Calculations on Ba4Ag3Au15 (space group R32, no. 155) with DFT (r2SCAN) yield a magnetization M of 0.00 μB per atom.
With DFT (r2SCAN), we obtain for MoAlCN (space group P63mc, no. 186) an atomic volume of 9.3 Å^3/atom.
Calculations on Zn2OTe (space group P1) with r²SCAN+rVV10 yield a formation energy per atom of -1.05 eV per atom.
Calculations on Ta3Sb4 (space group C2/m, no. 12) with r²SCAN+rVV10 yield an atomic volume of 21.6 Å^3/atom.